Calculated properties

According to DFT-r2SCAN, In1 Sn7 Zr4 (space group I-4m2) has a net magnetic moment μ of 0.00 μB per atom. At the Boltzmann equation in r2SCAN+rVV10, with Cu's mass set to 107.9 level, CuZn2AlTe4 (space group I-42m) (temperature: 300, mass of: Cu, mass: 107.9) shows an average lattice thermal conductivity at 300 K (BTE, r2SCAN) with the atomic mass of one element changed of 9.05 W/(m·K), a largest eigenvalue of κ_lat (r2SCAN, phonon BTE, T = 300 K, one element's mass altered) of 9.14 W/(m·K), a r2SCAN BTE phonon thermal conductivity κ_ph in the direction of poorest heat conduction at 300 K, with one element assigned a different mass of 9.00 W/(m·K), a lattice thermal conductivity anisotropy κ_max/κ_min at 300 K with one element's mass changed (BTE, r2SCAN) of 1.01, a mean phonon thermal conductivity of the isotopically pure crystal at 300 K from the Boltzmann transport equation in r2SCAN, with the mass of one element altered of 9.23 W/(m·K) and a mean relative phonon linewidth at 300 K (BTE, r2SCAN, one element's mass changed) of 1.06 %. According to DFT-r2SCAN, Sn3 Ti2 (space group Cmce) has a bulk modulus B_0 of 95 GPa. At the perturbation theory (r2SCAN) level, Hg1 Mg2 S3 (space group Cmc21) (temperature: 600, bands: hse06, carriers: electrons, doping: 19) shows a high-frequency dielectric constant used as input to AMSET of 4.8. At the r2SCAN+rVV10 level, ordered Ga0.5Al0.5Sb (space group R3m) shows a formation energy per atom of -0.22 eV/atom. At the DFT-r2SCAN level, Hg1 In1 P1 Se1 (space group R3m) shows a phononic thermal conductivity κ_ph parallel to the crystallographic a axis at 300 K from the BTE at the r2SCAN level of 2.48 W/(m·K), a b-axis lattice thermal conductivity at 300 K from the Boltzmann transport equation with r2SCAN of 2.48 W/(m·K), a lattice contribution to the c-axis thermal conductivity at 300 K from Boltzmann transport theory at the r2SCAN level of 1.31 W/(m·K), a κ-weighted median phonon MFP (r2SCAN, BTE, 300 K) of 15.7 nm, a mean κ_lat at 300 K with no phonon–isotope scattering (r2SCAN phonon BTE) of 2.10 W/(m·K) and a fractional four-phonon contribution to the inverse lifetime of heat-carrying phonons at 300 K from Boltzmann transport theory at the r2SCAN level of 30.0 %. According to DFT-HSE06, Ga2Sn2S5 (space group Pna21) has a minimum direct CB1–CB2 splitting near the CBM (HSE06, up to 5 eV) of 0.02 eV. According to r2SCAN, from the Fermi surface, Mg2Pd2Ga (space group Immm) has a ⟨ω_p⟩ of 6.71 eV. According to DFT-r2SCAN, Zr6C5 (space group C2/m) has a bulk modulus B_0 of 192 GPa. At the DFT-r2SCAN level, Al1 Ta1 Zn1 (100) (space group Cmcm) shows a surface formation energy of 2.24 J/m2. According to DFT-r2SCAN, Sc2Zr (space group C2/m) has a bulk modulus B_0 of 68 GPa. According to DFT-r2SCAN, Be2 Sc3 Si4 (space group C2/m) has a bulk modulus B_0 of 108 GPa. According to DFT-r2SCAN, B1 Mg1 Na1 O3 (space group P63/mmc) has a formation energy per atom of -2.61 eV/atom. According to DFT-r2SCAN, wurtzite-derived BeSiN2 has a static dielectric constant ε_0 of 8.4. According to DFT-r2SCAN, Li1 Ni3 Sc4 (space group I4/mmm) has a formation energy per atom of -0.32 eV/atom. According to r2SCAN+U, O12 W2 Y5 (space group C2/m) has a computed Kane energy at the minimum direct band gap of 0.00 eV, a computed absorption onset offset E_onset − E_g of 0.23 eV, an optical anisotropy Δn (589 nm) of 0.527 and a real part of the complex refractive index at 589 nm of 2.03. According to DFT-HSE06, BaZnO2 (space group P3121) (remark: without LO-TO splitting) has a maximum zone-center phonon frequency (no LO-TO splitting) of 628 cm⁻¹. According to DFT-r2SCAN, La4 O1 (space group Pm-3m) has a G of 23 GPa and a modulus of elasticity in tension of 58 GPa. According to DFT-r2SCAN, CdBeSe2 (space group Pna21) has a G of 29 GPa and a modulus of elasticity in tension of 76 GPa. At the DFT-r2SCAN level, Cd1 Cu2 Ge1 S2 Se2 (010) (space group Pmn21) shows a surface formation energy of 0.25 J/m2. According to r2SCAN+rVV10, CuMgGaTe3 (space group Cm) has a lattice contribution to the thermal conductivity at 300 K, maximized over direction (Boltzmann equation, r2SCAN functional) of 8.81 W/(m·K). According to DFT-HSE06, H1 O3 P1 Tl1 (space group P21/c) has a computed E_gap of 4.36 eV. At the r2SCAN with independent particles and HSE06's gap, where absorption reaches 1 per μm level, As1 Cd1 P1 Sn1 (space group I212121) shows an E(α = 1 μm⁻¹) of 0.85 eV. According to DFT-r2SCAN, Ni1 O18 V11 (space group P1) has a plasma frequency anisotropy ω_p,mid/ω_p,max along the principal axes of 0.80, an α_sol (flat surface) of 72 %, a visible light transmittance of a film 10 nm thick of 79 %, a plasmonic figure of merit −ε′/ε″ at 633 nm of 0.00, a reflectivity R(λ = 633 nm) of 13 % and a ΔR between polarizations at 633 nm of 5 points.